Calculated properties

Q: What does LDA give for monoclinic AgMo5 [C2/m]?
A: The density of electronic states g(E) within roughly 0.4 eV on either side of the Fermi level is 0.698 states/eV per atom.

Task: estimate the r²SCAN result for tetragonal PtIrSr2Si2 [P-4m2].
Answer: density of electronic states g(E) within roughly 0.4 eV on either side of the Fermi level 0.367 states/eV per atom

Task: estimate the LDA result for a neutral S vacancy in CoS2 [Pa-3] (24-atom cell).
Answer: density of electronic states g(E) within roughly 0.4 eV on either side of the Fermi level 0.542 states/eV per atom, spin polarization P close to the Fermi level 26.00 %, net spin magnetic moment per cell 6.167 Bohr magnetons and maximum local spin moment 1.049 Bohr magnetons

Task: estimate the WC result for cubic PdPt7 [Fm-3m].
Answer: density of electronic states g(E) within roughly 0.4 eV on either side of the Fermi level 1.556 states/eV per atom

Task: estimate the TM result for trigonal Zn3PdPt2Zr3 [P31m].
Answer: density of electronic states g(E) within roughly 0.4 eV on either side of the Fermi level 0.643 states/eV per atom

Task: estimate the SOGGA result for Cl substituting for Se (next to 2 Pt and 1 Ta) in a sheet of TaPtS2Se2 (25% Cl).
Answer: density of electronic states g(E) within roughly 0.4 eV on either side of the Fermi level 0.356 states/eV per atom

Task: estimate the r²SCAN result for Mo(Hf) (13-fold site) in tetragonal PdHf4 [I4/mmm] (1/20 substitution).
Answer: density of electronic states g(E) within roughly 0.4 eV on either side of the Fermi level 0.941 states/eV per atom

Task: estimate the AM05 result for cubic CdO [Fm-3m].
Answer: density of electronic states g(E) within roughly 0.4 eV on either side of the Fermi level 0.279 states/eV per atom

Q: What does GGA-PBEsol give for HfTi2N3 [P4/nmm]?
A: The density of electronic states g(E) within roughly 0.4 eV on either side of the Fermi level is 0.386 states/eV per atom.

Task: estimate the vdW-DF-cx result for Ni(Cu) (8-fold site) in tetragonal Cu4Ag5 [I4/mmm] (x_Ni = 25%).
Answer: density of electronic states g(E) within roughly 0.4 eV on either side of the Fermi level 0.425 states/eV per atom

Task: estimate the r²SCAN result for monoclinic FeLaSi2 [P2_1/m].
Answer: density of electronic states g(E) within roughly 0.4 eV on either side of the Fermi level 0.527 states/eV per atom

Task: estimate the r²SCAN result for a neutral Y vacancy in YGa3Al2 [P-3m1] (36-atom cell) (remark: doubtful).
Answer: density of electronic states g(E) within roughly 0.4 eV on either side of the Fermi level 0.367 states/eV per atom

Task: estimate the LDA result for a neutral Ga vacancy in ScTi2Ga4 [I4/mmm] (28-atom cell).
Answer: density of electronic states g(E) within roughly 0.4 eV on either side of the Fermi level 0.877 states/eV per atom

Task: estimate the GGA-PBEsol result for Pt(Ag)^0 in monoclinic AgPt3 [C2/m] (simulation box of 36 atoms) (remark: doubtful: it relaxed to a cell whose proportions differ from the given one's by over 8%).
Answer: density of electronic states g(E) within roughly 0.4 eV on either side of the Fermi level 1.121 states/eV per atom

Q: What does r²SCAN give for Nb(Ti) (next to 8 Ti, 2 W and 4 Zn) in tetragonal Zn2WTi5 [I4/mmm] (1/20 substitution)?
A: The density of electronic states g(E) within roughly 0.4 eV on either side of the Fermi level is 1.191 states/eV per atom.

Q: What does r²SCAN give for Fe substituting for Rh in Rh6B2Sn3Bi2 [P-62m] (1 in 12)?
A: The density of electronic states g(E) within roughly 0.4 eV on either side of the Fermi level is 0.408 states/eV per atom.

Task: estimate the GGA-PBEsol result for K(i)^0 in trigonal CoMgK2H6 [P-3] (simulation box of 30 atoms).
Answer: density of electronic states g(E) within roughly 0.4 eV on either side of the Fermi level 0.280 states/eV per atom, spin polarization P close to the Fermi level 8.27 %, net spin magnetic moment per cell 1.61 Bohr magnetons and maximum local spin moment 0.256 Bohr magnetons

Q: What does HSEsol give for Ge substituting for Al (10-fold site) in FeAl3Si2 [Pbcn] (1 in 12) (remark: doubtful)?
A: The density of electronic states g(E) within roughly 0.4 eV on either side of the Fermi level is 0.205 states/eV per atom.

Q: What does r2SCAN+SOC give for monoclinic Ta2VTi2C5 [Cm]?
A: The density of electronic states g(E) within roughly 0.4 eV on either side of the Fermi level is 0.323 states/eV per atom.

Task: estimate the SOGGA result for Cu3AsS2Se2 [Fmm2].
Answer: density of electronic states g(E) within roughly 0.4 eV on either side of the Fermi level 0.326 states/eV per atom

Q: What does r2SCAN+SOC give for cubic Al16Ir7Ti6 [Fm-3m] (remark: doubtful)?
A: The density of electronic states g(E) within roughly 0.4 eV on either side of the Fermi level is 0.505 states/eV per atom.

Q: What does HISS give for triclinic BiIn10Au4 [P-1]?
A: The density of electronic states g(E) within roughly 0.4 eV on either side of the Fermi level is 0.303 states/eV per atom.

Task: estimate the LDA result for V(La)^0 (next to 3 Sb and 3 Te) in triclinic BiLa6Sb3Te2 [P-1] (simulation box of 36 atoms).
Answer: density of electronic states g(E) within roughly 0.4 eV on either side of the Fermi level 0.275 states/eV per atom

Task: estimate the OFR2 result for P(Sn) (site 1 of 2) in rhombohedral ordered Sn0.2Ge0.6Si0.2 [R3m] (1/6 substitution).
Answer: density of electronic states g(E) within roughly 0.4 eV on either side of the Fermi level 0.164 states/eV per atom